DFT results

The (01-18) surface of Zr4CuC2N (R-3m) was studied in r2SCAN meta-GGA, where its surface energy per unit area equals 1.46 J/m².
Within r2SCAN meta-GGA, the (001) surface of MnIr3Al4 (Pmmm) is found to have a surface energy per unit area of 1.67 J/m².
Within r2SCAN meta-GGA, the (112) surface of K-phase YSiO2N (C2/c) is found to have a surface energy per unit area of 1.37 J/m².
Within r2SCAN meta-GGA, Ba4Zr3TiO12 (211) (I4mm) is found to have a surface energy per unit area of 1.33 J/m².
Within r2SCAN meta-GGA, La3HgO2 (10-10) (P-3m1) is found to have a surface energy per unit area of 0.76 J/m².
The (112) surface of BeGa2SiN4 (I-4) was studied in r2SCAN meta-GGA (remark: may be polar), where its surface energy per unit area equals 2.67 J/m².
Ga2TeS2 (110) (I41md) was studied in r2SCAN meta-GGA, where its surface energy per unit area equals 0.51 J/m².
Within DFT-LDA, the (20-21) surface of Sc2GaTe (P63/mmc) is found to have a surface energy per unit area of 0.66 J/m².